Fe2PtCo5Ni (Cm, monoclinic) | MACE-MPA-0 (machine-learned potential) | polycrystalline shear wave velocity: 2.893 km/s | Debye temperature (elastic): 422.5 K
Ba6PtS5 (C2/m, monoclinic), neutral Ba_i center, 36-atom cell, from the pure elements | r2SCAN | formation energy E_f: 3.07 eV
Ba3Mg2As4 (C2/m, monoclinic), (010) facet, 9.1 Å film | HSE06 | ionization potential: 3.07 eV
antimony(III) sulfide, neutral Sb_S center (2-fold site) in a sheet, 30-atom cell | r2SCAN | calculated maximum gap around the Fermi energy: 0.771 eV | calculated E_LUMO − E_HOMO: 0.771 eV
Ba4MnCuSi6 (Fmm2, orthorhombic) | LDA (remark: not the ground state; doubtful: it includes the strain energy of another functional's geometry) | alloy formation enthalpy from the Fmmm parent compounds Ba2CuSi3 and Ba2MnSi3: 6.126 meV/atom
Zr5Ir3 (P63/mcm, hexagonal), Ni_Ir center, 1 in 12 | r2SCAN | substitution energy E_sub: 1.53 eV
Ti2Ni2CuAl5 (P4/mbm, tetragonal), (100) facet, 8.7 Å film | PBEsol | mean density of states in a window of roughly ±0.2 eV centred on EF: 0.682 states/eV per atom
2H-niobium disulphide (P63/mmc, hexagonal), Bi_S center, 1 in 16 | rVV10 | substitution energy E_sub: 2.03 eV
ordered BaS0.25Se0.75 (R-3m, rhombohedral), (11-20) facet, 9.2 Å film | r²SCAN+D4 | ionization potential: 4.06 eV
zirconium monosulfide, slab cut parallel to the (100) plane, about 9 Å thick, with Se for the outermost S | HISS | vacuum work function: 3.42 eV
HfCu4Zn (F-43m, cubic) | HSE06 | mean density of states in a window of roughly ±0.4 eV centred on EF: 0.211 states/eV per atom
Y3PdAg2 (P-3m1, trigonal), (11-20) facet, 7.5 Å film | r2SCAN | calculated energy band gap: 0.00 eV
CsTe2O6 (Fd-3m), neutral H interstitial, 36-atom cell | r2SCAN | largest atomic shift in the host crystal: 0.843 angstrom
SrAu3In3 (Pmmn, orthorhombic), neutral V_Au center (7-fold site), 28-atom cell | r2SCAN (remark: doubtful) | mean density of states in a window of roughly ±0.4 eV centred on EF: 0.388 states/eV per atom
KPF6 (R-3) | PBEsol | calculated maximum gap around the Fermi energy: 7.264 eV | calculated E_LUMO − E_HOMO: 7.264 eV
Y6Rh5Ga (Immm) | PBEsol | min. optical phonon freq. at Γ (imag. as negative): 57.01 cm-1
KLiCrO4 (I-4, tetragonal) | PBEsol (remark: without LO-TO splitting) | highest Γ-point phonon frequency: 917 cm-1
CoAg2Al2 (I4mm, tetragonal) | PBEsol | min. optical phonon freq. at Γ (imag. as negative): 76.08 cm-1
Sr2Pt4Ga3Bi (C222, orthorhombic), Li_Ga center (4-fold site), 1 in 9 | HSE06 (remark: doubtful: it relaxed to a cell whose proportions differ from the given one's by over 8%) | substitution energy E_sub: -0.55 eV
Sc3Au2Al2Zn2 (Cm, monoclinic) | MACE-MPA-0 (machine-learned potential) | volume per atom: 18.3 Å3/atom
HfFeNiSi2 (I-4m2, tetragonal) | r2SCAN | min. optical phonon freq. at Γ (imag. as negative): 137.4 cm-1
Pt8Al (I4/mmm, tetragonal), (100) facet, 16.5 Å film | SG4 (remark: doubtful: it includes the strain energy of another functional's geometry) | surface formation energy: 2.51 J/m^2
Ba2LaRuO6 (P-1), Mg substituting for La, 1 in 4 | HISS (remark: not the ground state; doubtful: the cell isn't fully relaxed) | calculated maximum gap around the Fermi energy: 1.724 eV | calculated E_LUMO − E_HOMO: 0.046 eV | net magnetic moment of the simulation cell (spin only): 11 Bohr magnetons | max. atomic spin moment ms: 1.919 Bohr magnetons
HfNb7C6Si2 (P3m1, trigonal), W_Nb center (site 5 of 7), 14.3% W | LDA | mean density of states in a window of roughly ±0.4 eV centred on EF: 0.379 states/eV per atom
MnCoPt2Ni2 (P2/m, monoclinic), (001) facet, 6.3 Å film | r2SCAN | calculated energy band gap: 0.00 eV
Ca2BeN2 (I4/mmm, tetragonal), O_N center, 1 in 10 | r2SCAN (remark: doubtful) | net magnetic moment of the simulation cell (spin only): 0.291 Bohr magnetons | max. atomic spin moment ms: 0.008 Bohr magnetons
TiTaNi2Si2 (Amm2, orthorhombic) | PET-OMat-S (machine-learned potential) | enthalpy of formation: -0.40 eV atom⁻¹
gadolinium cuprate (I4/mmm, tetragonal) | PBEsol | magnetic moment: 2.00 μB/atom
Ti3Rh6Sn2Ge (Immm, orthorhombic) | HSE06 | volume per atom: 14.9 Å3/atom
alpha-tungsten diphosphide, Cl_P center (8-fold site), 8.33% Cl | r2SCAN | a: 8.475 angstrom | cell parameter along the b axis: 3.205 angstrom | lattice parameter c: 7.533 angstrom | avg. dopant–NN distance (8 neighbors): 2.756 angstrom | volumetric strain based on volume per atom: 1.589 %
hexagonal rhodium monoboride, (10-10) facet, 5.8 Å film | PBEsol | vacuum work function: 4.50 eV
ZrMo2B4 (C2/m, monoclinic), W_Mo center, 1 in 10 | PBEsol | substitution energy E_sub: 0.16 eV